| Compound | Symmetry | System | Method | Result |
|---|---|---|---|---|
| GaIn₂As₂Sb | Cm | +1.6% biaxial strain parallel to (100), zero out-of-plane strain | GGA-PBEsol | calculated band gap 0.00 eV |
| ScLuAl2O6 | I-42m | - | SevenNet-l3i5+D3(BJ) (machine-learned potential) | atomic volume 9.6 A^3/atom |